r²SCAN gives Li3AtCl2 in #44 an electron DOS mass m_de of 0.41 m0, a CB effective density of states at 300 K of 6.5e+18 cm^-3, an energy offset of the second conduction band from the first of 1.49 eV, an effective mass of a hole (m*_h) of 0.90 m0, a DOS effective mass m*_DOS (holes) of 3.9 m0 and an effective density of states in the valence band at 300 K of 2e+20 cm^-3.

r²SCAN predicts that Zr2FeP2 in #12 has a D(E_F) of 0.20 per eV per atom.

r²SCAN predicts that ordered Ca2In0.5Ga0.5 in #15 has a gallium 4p occupation number per atom of 3.2 and a barycentre of the filled part of the Ga 4p band referenced to the Fermi energy of -1.26 eV.

r2SCAN+U gives NaNpW2O8 in #82 a spin splitting between the valence band edges of 2.84 eV and an E_CBM(opposite spin) − E_CBM of 0.19 eV.

r²SCAN predicts that MgGa2Al3 in #12 has an optical absorption per unit volume of a small spherical particle in water between 400 and 700 nm of 3.4 μm²/μm³ and an optical absorption per unit volume of a small spherical particle in water between 700 and 1350 nm of 1.1 μm²/μm³.

r²SCAN gives SrCaAuP in F-43m a bulk modulus B_0 of 54 GPa.

HSE predicts that CsCaYBr6 in #163 has a calculated smallest direct band-gap energy E_g,dir of 5.91 eV, a calculated SOC-corrected band gap of 5.76 eV and a calculated direct band gap with SOC of 5.83 eV.

r2SCAN+rVV10 predicts that NaHgCl3 in #62 has an electron DOS mass m_de of 0.57 m0, a CB effective density of states at 300 K of 1.1e+19 cm^-3, an energy offset of the second conduction band from the first of 0.36 eV, an effective mass of a hole (m*_h) of 2.8 m0, a DOS effective mass m*_DOS (holes) of 4.5 m0 and an effective density of states in the valence band at 300 K of 2.4e+20 cm^-3.

r²SCAN gives Ba3Ag4Au2 in #12 a shear modulus G of 17.3 GPa, a Young's modulus E of 45.6 GPa, a Poisson's ratio σ of 0.32, a density of 7.82 g/cc, a bulk modulus under hydrostatic loading of 38.6 GPa and a universal anisotropic index of 0.37.

r²SCAN gives KMo3Se3 in #176 an ε_2^inter(0.5 eV) of 0.00, an ε_2^inter(0.75 eV) of 0.00, an ε_2^inter(1 eV) of 0.00, an ε_2^inter(1.25 eV) of 0.04, an ε_2^inter(1.5 eV) of 3.1 and an ε_2^inter(2 eV) of 2.8.

r2SCAN+rVV10 gives Rb4RhSCl12 in #123 a formation energy per atom of -1.41 eV atom⁻¹.

HSE gives KCo(SO4)2 in #12 a calculated electronic band gap of 2.46 eV.

r²SCAN predicts that La2InSn in #38 has an average Bader volume per La atom of 27.6 Å³, an average Bader volume per In atom of 36.3 Å³ and an average Bader volume per Sn atom of 39.2 Å³.

r²SCAN gives LaZn4Ga2 in #65 a Re(ε) at 633 nm of -0.45 and an imaginary part of the dielectric function at 633 nm of 33.

r²SCAN predicts that Ti2NiAs in #11 has an optical absorption per unit volume of a small spherical particle in water between 400 and 700 nm of 13 μm²/μm³ and an optical absorption per unit volume of a small spherical particle in water between 700 and 1350 nm of 5.7 μm²/μm³.

r²SCAN predicts that PdPt6Zn5 in #71 has a Re(ε) at 633 nm of -4.4 and an imaginary part of the dielectric function at 633 nm of 21.